r²SCAN ΔSCF on r²SCAN+rVV10 geometries gives a W atom (in Cl3OW; bonded to O and 3 Cl, and to 3 Co of the surface) of reacted WOCl4 (split into Cl3OW (on Co) and Cl (on Co)) on clean Co(0001) surface (coverage 1.19 per nm²) (remark: not checked against measurements; other products may be lower; less sure for a transition metal in a compound) a ΔBE(W 4f7/2) vs. W bonded to O and 4 Cl in WOCl<sub>4</sub>(g) (adsorbate-free surface work function added) of -5.32 eV, an initial-state part of the W 4f7/2 shift (relative to W bonded to O and 4 Cl in gaseous WOCl4, after adding the adsorbate-free surface's work function) of -2.01 eV and a final-state (screening) part of the W 4f7/2 shift (relative to W bonded to O and 4 Cl in gaseous WOCl4, after adding the adsorbate-free surface's work function) of -3.31 eV. PBEsol ΔSCF on r²SCAN+rVV10 geometries predicts that a Cl atom (bonded to Si of the surface) of the adsorbed product of the step SiCl3* → SiCl2* + Cl* (earlier: Si2Cl6 dissociates at its bond to SiCl3; SiCl3 = trichlorosilyl) on pristine p(2×2)-reconstructed Si(100) with buckled dimers (coverage 0.85 per nm²) (remark: not checked against measurements; the product may have lower forms) has a Cl 2p3/2 XPS chemical shift referenced to the Cl atom bonded to Si in the free Si<sub>2</sub>Cl<sub>6</sub> molecule of -2.51 eV. LAK on r²SCAN geometries predicts that an O atom (bonded to 1 In, 1 Ga and 2 Zn; 3.49 Å from the defect) at interstitial H (charge -1; as H on metal; nearest metals Zn at 1.6 Å, Zn at 1.7 Å, Zn at 2.8 Å, Zn at 2.8 Å and Ga at 3.0 Å) in non-crystalline In–Ga–Zn oxide with [In]:[Ga]:[Zn] = 2:1:3 (remark: such values missed their lab check; a learned potential made the glass; usually not the lowest form at this charge) has a ¹⁷O QCC (C_Q) of 3.22 MHz. one-shot HSE06 on r²SCAN+rVV10 orbitals and geometries gives a free-standing (101)-oriented anatase TiO<sub>2</sub> film (I41/amd, 6 cation layers thick) (2×1 cell, bare, doped with 1 Mg for Ti and 1 O vacancy per 39 Å² cell, dopants in the outermost cation layer) (remark: not checked against measurements; the k-mesh can miss a band edge) a vacuum level on the side nearer the dopants minus the valence band edge energy of 7.85 eV and an ionization energy at the surface far from the dopants of 8.37 eV.